Formula; Space group; Case; Method; Remark; Result
CH3C(C)CHC(CH2)CH2 adsorbed on Ru(10-15); -; -; rev-vdW-DF2; this method missed its lab check; formation energy (against CH4(g) and H2(g)) 4.48 eV
orthorhombic RhSi(110); Pnma, #62; outer planes as cut: Rh2/Si/Si/Rh2 at depths of 0.0/0.5/0.9/1.4 Å, axes: 5.6 × 3.1 × 6.4 Å; rev-vdW-DF2; not checked against measurements; work function 4.7 eV
ordinary bond between two C atoms close to where SiO₂ meets the polar faces of 4H-SiC (interface model 4); -; 1.1 Å into the 4H-SiC from interface 1, the Si face, (0001), of 4H-SiC against SiO2, total charge 0, reaction: C-C + HCl → C-Cl + H-C; r2SCAN+rVV10; "one path at one site in one model; not checked against measurements"; forward barrier 4.39 eV
neutral Si–N hydrolysis of SiH(OH)₂-NHSiH₃ (Si3N4 cluster model) in water; -; neat H₂O, direct path not via an adduct, 3 added explicit H₂O; PBE0-D3(BJ)/SMD//B3LYP-D4; "this method missed its lab check; the change with temperature is unreliable; ωB97M-V's Si-N barriers are far below those from measured etch rates"; "log10 of the Eyring rate per bond in s⁻¹ (80 °C, in pure water) -0.1; log10 of the Eyring rate per bond in s⁻¹ (160 °C, in pure water) 0.9"